Simulation summary

Within r2SCAN, triclinic Bi1 Nb1 O6 Ti1 (space group P1) (remark: signs depend on the cell's orientation) is found to have a SHG coefficient d33 of -0.85 pm/V, a SHG coefficient d23 of -0.50 pm/V, a SHG coefficient d12 of -0.32 pm/V and a SHG coefficient d13 of 0.08 pm/V. wurtzite-derived Mg₂SbN₃ was studied in r2SCAN (remark: signs depend on the cell's orientation), where its SHG coefficient d31 equals -4.35 pm/V, its SHG coefficient d33 equals 1.17 pm/V and its SHG coefficient d32 equals -0.75 pm/V. Within r2SCAN, tetragonal Ag1 Er1 Te2 (space group P4̄2₁m) (remark: signs depend on the cell's orientation) is found to have a SHG coefficient d14 of -3.14 pm/V. Within r2SCAN, monoclinic N2 O3 Zr3 (space group Cm) (remark: signs depend on the cell's orientation) is found to have a SHG coefficient d13 of -5.93 pm/V, a SHG coefficient d12 of 3.98 pm/V, a SHG coefficient d32 of 3.28 pm/V, a SHG coefficient d11 of 3.13 pm/V, a SHG coefficient d33 of -2.61 pm/V and a SHG coefficient d31 of -0.51 pm/V.